compound & space group & functional & G [GPa] & Young's modulus [GPa] \\
\hline
Mg$_{5}$In$_{4}$Ga$_{2}$O$_{24}$P$_{4}$ & #12 & r2SCAN+rVV10 & 81 & 206 \\
Pd$_{3}$Zr$_{20}$Ge$_{9}$ & #193 & r2SCAN & 60 & 155 \\
Pt$_{8}$Ta$_{3}$Ti & #38 & r2SCAN & 88 & 237 \\
MoTiN$_{2}$ & #194 & r2SCAN & 139 & 364 \\